Computed values

Within rev-vdW-DF2, a single Pd-for-Ni substitution (site depth 0.7 Å) in Ni-terminated δ-Ni₂Si(100) (axes b < a < c) (remark: this method missed its lab check on pure metals) is found to have a segregation energy (from the like site 3.8 Å deep, negative if this site is favored) of -0.43 eV.
Within r2SCAN+rVV10, an N atom (in C9H17N2Zr; bonded to 2 C and Zr) of the adsorbed product of the step O-H* + ZrCp(NMe2)3 → O-Zr(C5H5)(NMe2)2* + HNMe2 on hydroxylated (001) face of monoclinic-phase ZrO₂ bearing 7.5 bridging OH groups per square nanometer (coverage 0.93 per nm²) (remark: the product may have lower forms) is found to have a bond length N-C of 1.45 Å, a bond length N-Zr of 2.12 Å and a height above the adsorbate-free surface's top heavy atom of 2.0 Å.
Ni at the Al position in Al₄AsSb₃ [P-43m, No. 215] (an ordered alloy, in the growth that favours it most, with chemical potentials relative to the elements of -0.86 eV for Ni and -0.48 eV for Al) was studied in r2SCAN+rVV10 with HSE06 band edges (remark: not checked against measurements), where its formation energy with Fermi level at valence band top (charge 0) equals 2.47 eV, its formation energy with Fermi level at valence band top (charge -1) equals 2.83 eV, its formation energy with Fermi level at valence band top (charge -2) equals 4.31 eV, its formation energy with Fermi level at valence band top (charge -3) equals 6.42 eV and its formation energy with Fermi level in mid gap equals 2.12 eV.
solid Cu(C14H28N3OS)2 (C14H28N3OS has SMILES CC(C)N(C(=O)N=C([S-])N(C(C)C)C(C)C)C(C)C) (molecular crystal, space group P-1, 1 formula unit per primitive cell) was studied in rev-vdW-DF2 (remark: this method missed its lab check on differences between like compounds; melting and decomposition are ignored; this method overstates metal-organics' vapor pressures, on average over tenfold; a very soft mode may overstate the entropy and pressure; this functional's sublimation energies depend on the pseudopotentials), where its log10 of the vapor pressure in Pa (25 °C) equals -14.5, its log10 of the vapor pressure in Pa (225 °C) equals 0.0, its log10 of the vapor pressure in Pa (275 °C) equals 1.9, its log10 of the vapor pressure in Pa (325 °C) equals 3.5 and its sublimation temperature at a vapor pressure of 1 Torr equals 555 K.
Within harmonic transition-state theory on RPBE//rev-vdW-DF2, surface reaction Ti(C₆H₆)₂* → Ti(C₆H₆)* + C₆H₆* over Si-terminated C54-phase TiSi₂(111) pre-covered by 5.5 I atoms per square nanometre (1.82 nm² cell) (remark: DFT didn't follow the whole path; may be too fast, as any rise to the separated fragments isn't counted) is found to have a log10 of the reaction probability per collision from the gas (300 °C, if the layer doesn't block it) of -9.4.
TS1 (aqueous Si–O cleavage by HF₂⁻, SiF₃-OSi(OH)₃ cluster model of SiO₂) (2 further explicit waters, etchant at 1 mol/L, associative path; at this point: Si-F forms) was studied in ωB97M-V/SMD//B3LYP-D4 (remark: the vibrations don't confirm a saddle), where its Si-O Wiberg bond order (bond to the leaving group) equals 0.79, its intrinsic atomic orbital charge on the central Si equals 2.12 e, its intrinsic atomic orbital charge on the leaving O equals -1.02 e and its Si-F Wiberg bond order (forming bond) equals 0.09.
an extra Sn atom in amorphous HfO2 (charge +3, Fermi level at mid-gap, mean over cells' lowest sites) was studied in r²SCAN (remark: not checked against measurements; a learned potential made the glass; the glass settled further in some cells), where its solution energy (against bulk Sn) equals 2.10 eV and its solution energy (against a free Sn atom) equals -1.03 eV.
Mg at the Hf position neighboring a H interstitial in hafnium(IV) oxide [Pca2₁, No. 29] (charge 0, spin 1/2, about C1 symmetry, nucleus: Hf with 7 O at 2.02 to 2.24 Å, 2.24 Å from the atom with the most spin) was studied in r2SCAN on HSE06 geometries (remark: this charge is never the stable one; the electron may be partly the host's own), where its net spin on the atom (in its Voronoi cell) equals -0.010 electrons.